Computed values

## ordered KCd0.5Zn0.5P [No. 187]
PET-OMat-S (machine-learned potential) results
lowest optical phonon at the zone centre (negative if imaginary): 48.81 cm⁻¹

## gallium(III) selenide (Ga2Se3) [No. 109], under biaxial strain of +1.2% in the (001) plane
GGA-PBEsol results
remark: without LO-TO splitting
highest zone-center phonon: 297 cm⁻¹

## AlZr2Sb3 [No. 115]
PET-MAD-S 1.6 (machine-learned potential) results
elastic constant C44: 44.09 GPa
Poisson's ratio (Hill average): 0.248
longitudinal speed of sound in a polycrystal: 4.684 km/s
transverse speed of sound in a polycrystal: 2.710 km/s
elastic Debye temperature: 315.7 K

## Cd2Sn3O8 [C2/m], at 1.5 GPa
GGA-PBEsol results
remark: doubtful
static dielectric constant: 10.7

## Cd4HgS5 [I-4m2]
r²SCAN results
volume: 25.5 Å³ per atom

## Zn4CdMgTe6 [No. 25]
PET-OMat-S+D3(BJ) (machine-learned potential) results
volume: 30.0 Å³ per atom

## ordered K2Si0.5Ge0.5As2 [No. 23]
rev-vdW-DF2 results
electron effective mass: 1.22 electron masses

## Al4GeHfO10 [No. 38], pressurized to 10 GPa
HSE results
theoretical smallest direct gap: 6.249 eV